DFT results

Crystal  Space group  experiment  Theory  Result
Bi2MnTiO6  Pm  -  r²SCAN+U  calculated density 7.03 g/cm3; energy relative to the most stable decomposition products 34 meV/atom
VMoC2  P63/mmc  -  DFT (r2SCAN)  calculated density 7.39 g/cm3; energy relative to the most stable decomposition products 93 meV/atom; cohesive energy of the solid 6.67 eV per atom; DOS at EF 0.42 per eV per atom
As1 O16 Sb3 Y4  C2, #5  -  DFT (r2SCAN)  calculated density 5.87 g/cm3; energy relative to the most stable decomposition products 51 meV/atom; cohesive energy of the solid 5.59 eV per atom
calcium magnesium nitride (CaMg2N2)  P-3m1, #164  -  DFT (r2SCAN)  calculated density 2.96 g/cm3; energy relative to the most stable decomposition products -48 meV/atom; cohesive energy of the solid 4.00 eV per atom
Al1 B1 O5 Ti1  P-1, #2  -  r²SCAN+U  calculated density 3.87 g/cm3; energy relative to the most stable decomposition products 106 meV/atom
alpha-Ta3Ge  -  density 14.83 g/cm³ (Fe3P type, X-ray density, X-ray powder diffraction)  DFT (r2SCAN)  calculated density 14.79 g/cm3; energy relative to the most stable decomposition products 19 meV/atom; cohesive energy of the solid 7.25 eV per atom; DOS at EF 0.61 per eV per atom
ordered Mg0.5Zn0.5O  Pnma, #62  -  r²SCAN+rVV10  calculated density 5.32 g/cm3; cohesive energy of the solid 4.55 eV per atom
Zr2O  P-3m1  -  DFT (r2SCAN)  calculated density 6.82 g/cm3; energy relative to the most stable decomposition products 74 meV/atom; cohesive energy of the solid 6.64 eV per atom; DOS at EF 0.28 per eV per atom
Al1 Cs1 Te2  C2/c, #15  -  r²SCAN+rVV10  calculated density 4.41 g/cm3; energy relative to the most stable decomposition products -106 meV/atom; cohesive energy of the solid 3.39 eV per atom
Bi1 La4 Te3  Pm-3m, #221  -  DFT (r2SCAN)  calculated density 6.82 g/cm3; energy relative to the most stable decomposition products -3 meV/atom; cohesive energy of the solid 4.82 eV per atom; DOS at EF 0.58 per eV per atom
Sr2AlRhO6  P63/mmc  -  DFT (r2SCAN)  calculated density 5.67 g/cm3; energy relative to the most stable decomposition products 22 meV/atom; cohesive energy of the solid 5.37 eV per atom; DOS at EF 0.32 per eV per atom
Ca2Sc6S9  P-31m  -  r²SCAN+rVV10  calculated density 3.14 g/cm3; energy relative to the most stable decomposition products 23 meV/atom; cohesive energy of the solid 5.65 eV per atom; DOS at EF 0.33 per eV per atom
O3 Ti1 Y1  P1, #1  -  r²SCAN+U  calculated density 4.72 g/cm3; energy relative to the most stable decomposition products 100 meV/atom
O26 Sn7 Ti6  C2/c, #15  -  DFT (r2SCAN)  calculated density 5.76 g/cm3; energy relative to the most stable decomposition products 20 meV/atom; cohesive energy of the solid 5.72 eV per atom
K1 O6 Rb1 Ta2  R3m, #160  -  DFT (r2SCAN)  calculated density 7.45 g/cm3; energy relative to the most stable decomposition products 13 meV/atom; cohesive energy of the solid 6.33 eV per atom
Ge1 Sb2 Te1  P63mc, #186  -  r²SCAN+rVV10  calculated density 6.07 g/cm3; energy relative to the most stable decomposition products 38 meV/atom; cohesive energy of the solid 3.06 eV per atom